{"compound": "Cu3BrI2", "space_group": "Cm", "system": "Cm order", "method": "vdW-DF", "m_e* [m₀]": 0.19}
{"compound": "ZnSnSeTe", "space_group": "P3m1", "method": "PBEsol+U+SOC", "m_e* [m₀]": 0.32}